Computed values

Al diffusion along the coincidence interface of Cu(111) with bcc Ta(110), heterointerface cell of 14:10 surface cells at 10.2°, Ta lattice strained to fit by 3.1% and -2.7% / RPBE (remark: the same calculation in r2SCAN missed its lab check; an idealized interface; may depend on the cell's width) / diffusion activation energy along [$\bar{1}$01], including any defect formation 1.44 eV / diffusion activation energy along [1$\bar{2}$1], including any defect formation 1.44 eV / activation energy in the easiest direction minus the bulk value -0.20 eV / ΔQ + E$_{seg}$ for the direction of lowest activation energy, with ΔQ = Q$_{gb}$ − Q$_{bulk}$ -0.26 eV
the reaction H2* → 2 H* on Si-terminated NiSi2(111) precovered with 15.6 Si per nm², 1.15 nm² cell / harmonic transition-state theory on r2SCAN+rVV10//rev-vdW-DF2 (remark: the same calculation in rev-vdW-DF2 missed its lab check on clean surfaces' barriers) / decadic logarithm of the forward rate coefficient in s⁻¹ at 200 °C -0.3 / decadic logarithm of the forward rate coefficient in s⁻¹ at 300 °C 1.2 / decadic logarithm of the forward rate coefficient in s⁻¹ at 400 °C 2.4 / log10 k$_{b}$ (s⁻¹ per site, unit coverages) at 300 °C 2.3 / log₁₀ of the surface reaction probability per collision from the gas phase at 300 °C -9.8
BPSG oxide with atomic ratios B/Si = 3/14 and P/Si = 2/14 (simulation cell Si$_{28}$B$_{6}$P$_{4}$O$_{75}$), reaction Si-O + CH3OH → Si-OCH3 + H-O of one molecule with one Si-O bond, for a single site chosen for its low-energy transition state, bond length 1.66 Å, the Si under attack bound to 4 O and the departing O to 1 P and 1 Si at 123° to that bond / transition-state theory on r2SCAN+rVV10 (remark: not checked against measurements; the glass is a bond-switching model; other bonds change too; may be several orders of magnitude too high; rough, as the saddle's unstable mode wasn't resolved; includes a lasting rearrangement of the glass; a higher saddle may lie on the way; no tunnelling or back reaction) / base-10 logarithm of the per-bond reaction rate in s⁻¹ under equilibrium with the gas phase (p = 1 bar, T = 25 °C) 1.4
AuAl$_{2}$ (Fm$\bar{3}$m), vacancy-assisted Sb migration, substitutional on the Al site, paired with an Al vacancy, chemical potentials limited by the elemental phases or spontaneous vacancy formation, competing compounds neglected / r2SCAN (remark: this method missed its lab check; diffusion in real samples may be far faster) / activation energy for diffusion including vacancy formation in the gold-rich limit 1.93 eV / activation energy for diffusion including vacancy formation in the aluminum-rich limit 2.66 eV
wurtzite GaN, Rh$_{Ga}$ defect, charge -1, spin 3/2, about C3v symmetry, nucleus: Ga with 4 N at 1.90 to 1.96 Å, 3.2 Å from the atom with the most spin, mean of 3 alike / r2SCAN on HSE06 geometries (remark: the isotropic part lacks core polarization; in a test radical the isotropic part was over 25% off the all-electron value) / Fermi contact term for ⁶⁹Ga -1.97 MHz / dipolar hyperfine coupling T(⁶⁹Ga) (A∥ = A$_{iso}$ + 2T) -0.59 MHz
excess Mg atom in non-crystalline SnO$_{2}$, q = +2 e, Fermi level in mid-gap, arithmetic mean over the global-minimum sites of the cells / PBEsol on r2SCAN geometries (remark: not checked against measurements; a learned potential made the glass) / E$_{sol}$ (ref. bulk Mg) -6.30 eV / incorporation energy relative to an isolated Mg atom -8.01 eV
the reaction Ta(CH3O)4(NH3)* → Ta(CH3O)3(NH3)* + CH3O* on N-terminated ε-TaN(10-11) / rev-vdW-DF2 (remark: this method missed its lab check; the barrier may be too low, as DFT didn't follow the whole path) / barrier height from the adsorbed reactant to the transition state 0.38 eV
Ru2Al3 (I4/mmm), W migration by the vacancy mechanism, on Ru's site, paired with a vacancy of Ru, rich limits set by the pure elements or spontaneous vacancies, ignoring other compounds / r2SCAN (remark: this method missed its lab check; an upper bound; diffusion in real samples may be far faster) / activation energy for diffusion including vacancy formation in the ruthenium-rich limit 5.68 eV / activation energy for diffusion including vacancy formation in the aluminum-rich limit 3.76 eV